We ran DFT-r2SCAN on Zr on Al's site in wurtzite AlN (P63mc) (remark: the spin is unsure) and found that its unpaired-spin count for q = +1 is 0.0, its unpaired-spin count for q = 0 is 1, its unpaired-spin count for q = -1 is 2, its local magnetic moment on the Zr atom in charge state 0, within its PAW sphere is 0.56 μB and its local magnetic moment on the Zr atom in charge state -1, within its PAW sphere is 0.95 μB.
When the gas-phase dissociative ionization e⁻ + NbF4(NHMe) → NbF3(NHMe)⁺ + F + 2 e⁻ is calculated with r²SCAN-D4//ωB97X-D3(BJ) (remark: not checked against measurements), the thermochemical threshold at 0 K is 12.49 eV.
We ran r²SCAN-D4/SMD//B3LYP-D4 on the aqueous reaction H2O + SiH2(OH)(PH2) → SiH2(OH)2 + PH3 (undissociated molecules at 1 mol/L in pure water, no explicit solvent) (remark: checked against only a few measurements) and found that its reaction free energy at 25 °C is -83.2 kJ mol⁻¹.
When interstitial N in wurtzite GaN (P63mc) (net spin 2 μB at charge +1 and 1 μB at charge 0) is calculated with DD-r²SCAN (remark: such values missed their lab check), the vertical emission energy for recombination of a conduction band electron with the defect in charge state +1 is 0.53 eV, the vertical defect-to-conduction-band transition energy, initial charge 0 is 2.46 eV, the vertical emission energy for radiative hole capture at charge state 0 is 1.23 eV and the vertical photoionisation energy for hole release from charge state +1 is 3.16 eV.
When gaseous Si(SiCl3)Cl⁺ (doublet, cation of: chloro(trichlorosilyl)silicon) is calculated with ωB97X-D3(BJ), the distance between the Si atoms is 2.458 Å, the Si–Cl distance (center to ligand) is 1.976 Å and the Cl-Si-Si angle (at the central atom) is 109 degrees.
When wurtzite GaN co-doped with Li (4.17% of cation sites) and Zr (8.33% of cation sites) (stress-free, Ga42Zr4Li2N48 SQS supercell, one configuration) is calculated with r²SCAN+rVV10, the mean in-plane Born effective charge of N (plane normal to c) is -2.69 e and the average Born effective charge of N along the c axis is -2.84 e.
We ran DFT-r2SCAN on an H on metal at an O vacancy holding two H (charge 0) in amorphous In-Ga oxide (In:Ga = 2:1) (remark: such values missed their lab check, which had only other elements; a learned potential made the glass) and found that its absolute ²H quadrupole coupling constant C_Q, averaged over 4 sites is 0.041 MHz, its lower end of the range of ²H C_Q magnitudes at 4 sites is 0.030 MHz, its upper end of the range of ²H C_Q magnitudes at 4 sites is 0.054 MHz and its 1σ dispersion in the magnitude of C_Q (e²qQ/h) for ²H over 4 sites is 0.010 MHz.
We ran r²SCAN ΔSCF on r²SCAN+rVV10 geometries on an O atom (bonded to 2 Si of the surface) of adsorbed atomic O on clean Si-Co-Si trilayer-terminated CoSi2(111) (adsorbed at an areal density of 0.91/nm²) (remark: its lab check passed, but had no case like this; a bond of the surface opens) and found that its O 1s binding energy (referenced to the Fermi level, calibrated to one measured line) is 530.27 eV.
When N occupying the oxygen site in amorphous 1:2:1 In-Ga-Zn oxide (O site, first coordination shell in the undefected structure: 3 Ga at 1.82, 1.85, 2.09 Å) is calculated with DD-PBE0 (remark: a learned potential made the glass; not checked against measurements, and a related check on crystals missed; a single hole may be bound too weakly; one site in one model; includes a lasting rearrangement of the glass), the donor level (+1/0) below Ec is 0.66 eV, the acceptor level (0/-1) below Ec is 1.34 eV, the donor level (+1/0) above Ev is 2.97 eV and the acceptor level (0/-1) above Ev is 2.29 eV.
When the reaction HCl(g) → HCl(surface, split or whole) on reconstructed, initially bare β-Ga2O3(010) surface with 10.2 HCl/nm² adsorbed (surface area of 1.37 nm² per cell) is calculated with RPBE//r²SCAN+rVV10 (remark: not checked against measurements; a rebuilt layer, which a real surface needn't reach), the mean reaction energy between zero coverage and this coverage is -0.78 eV and the mean energy change of the reaction on going from 7.3 nm⁻² to this coverage is 0.09 eV.
We ran DFT (LDA) on sphalerite-structure Ga0.75Sc0.25N:La (16.7 at.% of cations) (stress-free, Ga28Sc12La8N48 SQS supercell, one configuration) (remark: not checked against measurements) and found that its a-axis lattice constant is 4.696 Å.
We ran ωB97M-V//ωB97X-D3(BJ) on the gas-phase dissociative ionization e⁻ + GeCl3(OiPr) → GeCl3 + OiPr⁺ (rearranged) + 2 e⁻ (remark: not checked against measurements) and found that its thermochemical threshold at 0 K is 9.25 eV.
We ran LAK on L12 Rh3V (remark: not checked against measurements) and found that its G/A (ballistic) across (001) is 0.832 ×10¹⁵ S/m², its G/A (ballistic) across (110) is 0.773 ×10¹⁵ S/m², its G/A (ballistic) across (111) is 0.789 ×10¹⁵ S/m² and its ballistic conductance per area, mean over all planes is 0.797 ×10¹⁵ S/m².
When Ni_{Ge} in α-germanium (total magnetic moment 1 μB for q = -1 and 2 μB for q = -2) is calculated with DFT-r2SCAN (remark: the spin is unsure; such values missed their lab check), the Franck–Condon relaxation energy in charge state -1 after a vertical transition from charge state -2 is 0.03 eV, the Huang–Rhys factor S for relaxation in charge state -1 from the geometry of charge state -2 is 3.2, the effective vibrational quantum ħΩ at charge -1 along the generalized coordinate Q between charge states -1 and -2 is 11 meV, the Franck–Condon relaxation energy in charge state -2 after a vertical transition from charge state -1 is 0.05 eV, the Huang–Rhys factor S for relaxation in charge state -2 from the geometry of charge state -1 is 3.8 and the effective vibrational quantum ħΩ at charge -2 along the generalized coordinate Q between charge states -1 and -2 is 12 meV.
We ran r²SCAN+rVV10 with PBEsol's Born charges and ε∞ on Mg-doped rutile TiO2 with 1 Mg replacing Ti and 1 O vacancy per 8 formula units (lowest-energy configuration found, (001) film under -2% biaxial strain, space group Cm, ideal rutile axes with a ≤ b, single domain at 0 K and constant strain) (remark: this method missed its lab check; the cell is polar, so this may be a frozen ferroelectric's response; undoped rutile TiO2 comes out much too soft) and found that its relative permittivity normal to the film between −1 and +1 MV/cm is 80.4, its polarisation response to a 1 MV/cm field normal to the film, in the less polarisable sense is 6.91 μC cm⁻² and its ESD (1 MV/cm, field normal to film, stiffer sense) is 3.34 J/cm³.
We ran ωB97X-D3(BJ) on gaseous SnEt3 (name: triethyltin) and found that its Hirshfeld charge on Sn is 0.34 e, its net Hirshfeld charge on each C2H5 ligand is -0.11 e, its Hirshfeld spin population ρ_spin(Sn) is 0.72 and its Hirshfeld spin population on each ethyl ligand is 0.09.
We ran LAK ΔSCF on r²SCAN geometries on an In atom (neighbours O at 2.11, 2.13, 2.14, 2.17 and 2.30 Å; nearest metal Ga at 3.04 Å) in amorphous indium gallium zinc oxide with an atomic ratio of In:Ga:Zn = 2:2:1 (pristine, quenched model 8) (remark: not checked against measurements; a learned potential made the glass) and found that its In 3d chemical shift in binding energy, referenced to the average of all In sites in the defect-free film is 0.51 eV.
When Si2H6 adsorbed on Ru(0001), with a quarter layer of O in hcp hollows (2×2) (coverage 0.99 per nm², reacted: split into 2 × SiH2 (on O and Ru) and 2 × H (on Ru), 2 Si-H and 1 Si-Si bonds opened) is calculated with r²SCAN+rVV10, the adsorbate-induced work function change is -0.39 eV.
We ran LAK on r²SCAN geometries on an In atom (neighbours O at 2.08, 2.08, 2.09 and 2.09 Å; nearest metal Zn at 3.08 Å; 4.33 Å from the defect) at an O vacancy (charge +1; the missing O was bonded to 1 In and 3 Zn; nearest metals In at 1.9 Å, Zn at 2.0 Å, Zn at 2.1 Å, Zn at 2.3 Å and Zn at 3.4 Å) in amorphous indium zinc oxide with an atomic In:Zn ratio of 1:3 (remark: a learned potential made the glass; it may ionize in a larger cell; this form is never the stable one in HSE06) and found that its local s spin magnetization inside the PAW sphere is 0.003 electrons, its p contribution to the atom's net spin in its projector augmented-wave (PAW) sphere is 0.001 electrons and its net spin of d character in the atom's projector augmented-wave sphere is 0.000 electrons.
When a Zn atom (bonded to 4 O; 2.90 Å from the defect) at interstitial H (charge -1; as a hydroxyl; nearest metals Zn at 2.3 Å, Zn at 2.5 Å, In at 2.8 Å, In at 2.8 Å and Zn at 2.9 Å) in amorphous indium gallium zinc oxide with an atomic ratio of In:Ga:Zn = 3:1:2 is calculated with LAK on r²SCAN geometries (remark: such values missed their lab check; a learned potential made the glass; it may ionize in a larger cell; metals trap two of the electrons, and in HSE06 such forms are almost never as stable as charge +1), the zinc-67 quadrupolar coupling C_Q is -14.7 MHz.
When layered hexagonal phase of AlN containing magnesium at 25% and zirconium at 25% of the cation sites, constrained to stay flat (stress-free, Al24Mg12Zr12N48 SQS supercell, one configuration) is calculated with r²SCAN+rVV10, the effective coordination number of N is 4.4 and the mean bond length of nitrogen atoms is 2.037 Å.
We ran transition-state theory with Eckart tunneling on r²SCAN-D4//ωB97X-D3(BJ) on the gas-phase abstraction MoOCl3 + H → MoOCl2 + HCl (remark: not checked against measurements) and found that its log10 k at 100 °C (high-pressure limit, k in cm³ molecule⁻¹ s⁻¹) is -10.2, its log10 k at 200 °C (high-pressure limit, k in cm³ molecule⁻¹ s⁻¹) is -10.2, its log10 k at 300 °C (high-pressure limit, k in cm³ molecule⁻¹ s⁻¹) is -10.2 and its log10 k at 400 °C (high-pressure limit, k in cm³ molecule⁻¹ s⁻¹) is -10.2.
When the gas-phase reaction [Cu(OEt)]2 → 2 Cu(OEt) is calculated with a collision-limit estimate on ωB97M(2)//PBE0-D3(BJ) (remark: not checked against measurements), the upper bound on log10(k∞/s⁻¹) at 200 °C is -7.5, the upper bound on log10(k∞/s⁻¹) at 300 °C is -2.8 and the upper bound on log10(k∞/s⁻¹) at 400 °C is 0.5.
When the gas-phase dissociative ionization e⁻ + IF5 → IF4⁺ + F + 2 e⁻ is calculated with ωB97M-V//ωB97X-D3(BJ) (remark: not checked against measurements), the thermochemical threshold at 0 K is 13.44 eV.
We ran HSE06 on r²SCAN geometries on the nearest metal to an H on metal at an O vacancy holding one H (charge +1) in amorphous In-Ga-Zn oxide (In:Ga:Zn = 4:2:3) (remark: such values missed their lab check; a learned potential made the glass; some sites include a lasting rearrangement of the glass) and found that its zinc-67 quadrupolar coupling magnitude C_Q averaged across 4 sites where the atom is zinc is 21.8 MHz, its min abs(C_Q) of ⁶⁷Zn over 4 sites where the atom is Zn is 17.0 MHz, its max abs(C_Q) of ⁶⁷Zn over 4 sites where the atom is Zn is 27.3 MHz, its site-to-site variation in the absolute ⁶⁷Zn quadrupole coupling constant C_Q (1σ, 4 zinc sites) is 4.9 MHz, its ⁷¹Ga nuclear quadrupole coupling constant C_Q (mean absolute value, 7 sites with Ga in that position) is 21.5 MHz and its ⁷¹Ga QCC magnitude (C_Q), min. of 7 sites where the metal is Ga is 12.0 MHz.
We ran HSE06 on r²SCAN+rVV10 geometries on monoclinic (P21/c) HfO2 with C on 6.25% of the cation sites (stress-free, one quasi-random Hf30C2O64 cell) (remark: not checked against measurements) and found that its relative energy with respect to the ferroelectric Pca2_1 phase is -75.7 meV per formula unit.
When SiHBr2 on the Si-terminated (10-12) surface of NbSi2 is calculated with r²SCAN+rVV10//rev-vdW-DF2 (remark: the same calculation in rev-vdW-DF2 missed its lab check; some starts fell apart, so it may be short-lived), the formation energy E_f with respect to gaseous HBr, SiH4 and H2 is -2.52 eV.
When Sn on In's site in wurtzite InN (P63mc) (charge +1, no free-carrier scattering, 1e20 defects/cm³) is calculated with HSE06 (partly with r²SCAN force constants) + T-matrix and Boltzmann transport (remark: the same calculation in r2SCAN missed its lab check on dopants that give free carriers), the mode-averaged phonon scattering rate at 0.5 THz due solely to defect-induced mass disorder is 2.1e-05 ns⁻¹, the mode-averaged phonon scattering rate at 1 THz due solely to defect-induced mass disorder is 0.00035 ns⁻¹, the mode-averaged phonon scattering rate at 1.5 THz due solely to defect-induced mass disorder is 0.0020 ns⁻¹, the mode-averaged phonon scattering rate at 2 THz due solely to defect-induced mass disorder is 0.0078 ns⁻¹, the mode-averaged phonon scattering rate at 3 THz due solely to defect-induced mass disorder is 0.11 ns⁻¹ and the mode-averaged phonon scattering rate at 4 THz due solely to defect-induced mass disorder is 0.13 ns⁻¹.
When the aqueous cleavage of the Si-O bond of Si(OH)F2-OSiH3 (a cluster model of SiO2) by HF2⁻ (3 further explicit waters, etchant at 1 mol/L, an alternative to the lowest path found, associative path) is calculated with r²SCAN-D4/SMD//B3LYP-D4 (remark: this method missed its lab check), the activation free energy at 25 °C (largest rise from the reactants or any earlier minimum) is 32.2 kJ mol⁻¹.
We ran PBEsol + Kubo-Greenwood on structurally amorphous LuSi (simulated melt quench, clamped nuclei) (remark: the same calculation in r2SCAN missed its lab check on glasses; a learned potential made the glass) and found that its residual electrical resistivity is 242 uOhm cm.
We ran B3LYP-D4/C-PCM on the first transition state in the aqueous cleavage of the B-O bond of B(OH)2-OSi(OH)3 (a cluster model of borosilicate glass) by H2PO4⁻ (3 further explicit waters, etchant at 1 mol/L, associative path; at this point: B-O forms) and found that its B–O(leaving group) distance is 1.402 Å, its magnitude of the imaginary vibrational frequency is 211 cm-1, its length of the forming B–O bond is 1.995 Å and its angle between the forming bond and the leaving-group bond is 99 deg.
When the gas-phase dissociation AsH2(iPr) → AsH2 + iPr is calculated with CCSD(T)//ωB97X-D3(BJ) (remark: not checked against measurements), the energy required to break the bond at T = 0 K is 2.46 eV.